Formula	Space group	Case	Method	Result	experiment
tetragonal magnesium manganese(III) oxide	-	-	r2SCAN meta-GGA	shear modulus of elasticity 59 GPa; Young's modulus (Y) 156 GPa	-
AgMg2GaS4	I-42m, tetragonal	(102) facet	r2SCAN meta-GGA	valence band maximum below the vacuum level 5.87 eV	-
SiTeS	P21/c	-	r2SCAN meta-GGA	K0 9 GPa	-
BaCa2O3	P-3m1, trigonal	-	r2SCAN meta-GGA	net magnetic moment μ 0.00 μ_B/atom	-
yttrium nickel borocarbide	I4/mmm, tetragonal	(114) facet, spin polarization neglected	r2SCAN meta-GGA	surface energy per unit area 1.98 J m-2	-
titanium(IV) sulfide	R-3m, rhombohedral	-	optB86b-vdW	formation enthalpy -1.37 eV atom⁻¹	TiS2 (P-3m1): formation enthalpy -400.8 kJ/mol (298.15 K)
SnTe3	P21/m, monoclinic	(011) facet	r2SCAN+rVV10	WF 4.88 eV	-
Ag2CdSiSeS3	Cm, monoclinic	-	r2SCAN+rVV10	mass density 4.87 g/cc; energy above the convex hull of competing phases 27 meV per atom; energy of cohesion 3.56 eV atom⁻¹	-
Ta3SiN	Cmcm, orthorhombic	(130) facet	r2SCAN meta-GGA	WF 3.99 eV	-
chalcopyrite ZnSiP2	I-42d	-	r2SCAN meta-GGA	lattice thermal conductivity along the most conductive direction at 300 K (BTE, r2SCAN) 27.85 W/m·K	-
Sc3Au4Ga7	C2/m, monoclinic	-	DFT (PBEsol)	calculated energy band gap 0.00 eV	-
Er2Mo2Si2C	C2/m, monoclinic	-	r2SCAN meta-GGA	mass density 8.22 g/cc; energy above the convex hull of competing phases -24 meV per atom; DOS(EF) 0.23 per eV per atom	-
Sc3IrB7	Cmcm, orthorhombic	-	r2SCAN with the coupling to phonons	electronic specific heat coefficient γ calculated with r2SCAN 7.17 mJ/(mol K²)	-
AlCrO3	R-3, rhombohedral	temperature: 300	HSE06 hybrid DFT	four-phonon scattering rate normalized to the total rate for heat-carrying phonons at 300 K (BTE at the HSE06 level) 2.1 %; mean free path above which phonons carry half of the heat at 300 K (Boltzmann transport, HSE06) 75.4 nm	-
NaSrAs	P-62m, hexagonal	-	strained cells' levels (r2SCAN, without spin-orbit coupling)	hole deformation potential Ξh 2.9 eV	-
BaY2Te4	Pnma, orthorhombic	-	AMSET without the carriers' screening of phonons (r2SCAN's bands fitted to HSE06's, with spin-orbit coupling)	POP share of the total electron scattering rate at 900 K (pure crystal) 97 %; AMSET n-type PF_best/PF_worst at 900 K and the optimal doping for the best axis 7.5; peak n-type thermoelectric power factor S²σ at 900 K along the most favorable axis, from AMSET 9.9 μW/(cm K²); AMSET n-type conductivity at 900 K for n = 10¹⁹ cm⁻³ 16 S/cm; electron mobility at n = 10¹⁹ cm⁻³ and 900 K (AMSET) 10 cm²/(V s)	-
CuNiS2	Cmc21	-	r2SCAN meta-GGA	K0 88 GPa	-
(NO2)PtF6	Cmmm, orthorhombic	-	HSE06 hybrid DFT	calculated energy band gap 1.37 eV	-
cadmium oxyorthosilicate	P4/nmm, tetragonal	(001) facet	r2SCAN meta-GGA	surface energy per unit area 1.18 J m-2	-
Tl2BaTe2	R-3m, rhombohedral	-	r2SCAN+rVV10	net magnetic moment μ 0.00 μ_B/atom	-
Ti6Sn2O	I4/mmm, tetragonal	(100) facet	r2SCAN meta-GGA	surface energy per unit area 1.62 J m-2	-
ordered Sn0.25Ge0.5Si0.25	P-4m2, tetragonal	-	r2SCAN meta-GGA	shear modulus of elasticity 47 GPa; Young's modulus (Y) 114 GPa	-
Mg3In2Se6	R3, rhombohedral	-	AMSET without the carriers' screening of phonons (r2SCAN's bands fitted to HSE06's, with spin-orbit coupling)	electron mobility at 600 K (AMSET) 54 cm²/(V s); peak n-type thermoelectric power factor S²σ at 600 K from AMSET 3.1 μW/(cm K²); Seebeck coefficient calculated with AMSET at 600 K and an electron concentration of 10¹⁹ cm⁻³ -198 uV/K; peak dimensionless figure of merit for electron carriers at 600 K with an assumed phonon thermal conductivity κph 0.16; second-best-axis μn at 600 K computed with AMSET 58 cm²/(V s); intrinsic electron–polar-phonon scattering rate at 600 K 140.2 per ps	-
LiCd2InSe4	Pmn21	-	r2SCAN meta-GGA	calculated energy band gap 1.69 eV	-
FeAsTe	P21/c	(001) surface, no spin	r2SCAN+rVV10	surface energy per unit area 1.29 J m-2	-
MgMnGe2O6	C2/c, monoclinic	-	r2SCAN+U	highest magnetic moment on any atom 4.21 μ_B; spontaneous magnetization 0.00 T; ferromagnetic stabilization energy relative to the lowest competing magnetic order -15 meV per magnetic atom	-
Rb2Sn2O3	R-3m, rhombohedral	-	HSE06 hybrid DFT	calculated Eg^dir 1.79 eV; bandgap calculated with spin–orbit coupling (SOC) 1.69 eV; mass density 4.57 g/cc; energy above the convex hull of competing phases -57 meV per atom	-
LiRuF6	R-3	start: r²SCAN	G0W0@r2SCAN	QP gap Eg from r2SCAN-based G0W0 4.85 eV; spin-conserving Eg^dir (G0W0/r²SCAN) 4.92 eV; exchange splitting of the conduction band minimum from G0W0 on top of r2SCAN 0.00 eV; exchange splitting of the valence band maximum from G₀W₀ on top of r²SCAN 0.00 eV	-
B2 YMg	Pm-3m, cubic	(110) facet	r2SCAN meta-GGA	WF 3.66 eV	-
MgCd2S3	Imm2, orthorhombic	-	HSE06 hybrid DFT	calculated energy band gap 2.82 eV	-
V2Si2O7	P-1, triclinic	-	r2SCAN+U	shear modulus of elasticity 80 GPa; Young's modulus (Y) 209 GPa	-
BeSiP2	I-42d	-	full matrix elements in PBEsol, on HSE06's bands	μe from full e–ph matrix elements 560 cm²/(V s)	-